Simulation summary

compound & symmetry & functional & remark & highest optical phonon frequency at Γ [cm-1] \\
\hline
La$_3$RhAg$_2$In$_3$ & No. 189 & PBEsol & without LO-TO splitting & 169 \\
IrRhNi$_2$Al$_4$ & No. 166 & MACE-MPA-0 (machine-learned potential) & without LO-TO splitting & 316 \\
HfZr3N4 & P4/mmm & PET-OMAD-S (machine-learned potential) & without LO-TO splitting & 526 \\
BaLa$_2$Co & No. 160 & PET-OMat-S (machine-learned potential) & without LO-TO splitting & 145 \\